{"formula": "tetragonal Cs₃Ag₂Br₇ (cesium silver bromide)", "sg": "I4/mmm, tetragonal", "xc": "r²SCAN+rVV10", "mean Bader basin volume (Cs) [Å³]": 37.8, "mean Bader basin volume (Ag) [Å³]": 17.0, "mean Bader basin volume (Br) [Å³]": 35.8}
{"formula": "hexagonal Ba₅Os₂O₉Br₂", "sg": "P6₃/mmc, hexagonal", "xc": "r²SCAN", "mean Bader basin volume (Ba) [Å³]": 24.8, "mean Bader basin volume (Os) [Å³]": 10.6, "mean Bader basin volume (O) [Å³]": 14.0, "mean Bader basin volume (Br) [Å³]": 44.1}
{"formula": "orthorhombic intermetallic SrZn₂Al", "sg": "Cmcm, orthorhombic", "xc": "r²SCAN", "mean Bader basin volume (Sr) [Å³]": 20.7, "mean Bader basin volume (Zn) [Å³]": 25.7, "mean Bader basin volume (Al) [Å³]": 17.1}
{"formula": "trigonal RbV₂AsO₈", "sg": "P3̄, trigonal", "xc": "r²SCAN", "mean Bader basin volume (Rb) [Å³]": 25.8, "mean Bader basin volume (V) [Å³]": 7.7, "mean Bader basin volume (As) [Å³]": 5.6, "mean Bader basin volume (O) [Å³]": 16.1}
{"formula": "rhombohedral YScS₂ (yttrium scandium sulfide)", "sg": "R3m, rhombohedral", "xc": "r²SCAN", "mean Bader basin volume (Y) [Å³]": 16.9, "mean Bader basin volume (Sc) [Å³]": 10.8, "mean Bader basin volume (S) [Å³]": 25.5}
{"formula": "orthorhombic LiNbO₃ (lithium niobium oxide)", "sg": "Amm2, orthorhombic", "xc": "r²SCAN", "mean Bader basin volume (Li) [Å³]": 3.8, "mean Bader basin volume (Nb) [Å³]": 9.2, "mean Bader basin volume (O) [Å³]": 15.6}
{"formula": "orthorhombic intermetallic Mg₈PdPt₂", "sg": "Immm, orthorhombic", "xc": "r²SCAN", "mean Bader basin volume (Mg) [Å³]": 6.9, "mean Bader basin volume (Pd) [Å³]": 48.7, "mean Bader basin volume (Pt) [Å³]": 48.1}
{"formula": "monoclinic KTlGe₂O₆", "sg": "C2/c, monoclinic", "xc": "r²SCAN", "mean Bader basin volume (K) [Å³]": 17.3, "mean Bader basin volume (Tl) [Å³]": 15.4, "mean Bader basin volume (Ge) [Å³]": 7.9, "mean Bader basin volume (O) [Å³]": 15.2}
{"formula": "orthorhombic intermetallic V₂MnRh₃", "sg": "Cmmm, orthorhombic", "xc": "r²SCAN", "mean Bader basin volume (V) [Å³]": 9.8, "mean Bader basin volume (Mn) [Å³]": 10.7, "mean Bader basin volume (Rh) [Å³]": 17.1}
{"formula": "monoclinic W₆PCl₁₇", "sg": "C2, monoclinic", "xc": "r²SCAN+U+rVV10", "mean Bader basin volume (W) [Å³]": 13.6, "mean Bader basin volume (P) [Å³]": 19.3, "mean Bader basin volume (Cl) [Å³]": 27.3}
{"formula": "triclinic C₁₅H₁₂AgF₃N₄O₃S", "sg": "P1̄, triclinic", "xc": "r²SCAN+rVV10", "mean Bader basin volume (F) [Å³]": 15.0}
{"formula": "tetragonal ordered Ba₀.₇₅Ca₀.₂₅F₂", "sg": "I4/mmm, tetragonal", "xc": "r²SCAN", "mean Bader basin volume (Ba) [Å³]": 23.8, "mean Bader basin volume (Ca) [Å³]": 12.3, "mean Bader basin volume (F) [Å³]": 16.0}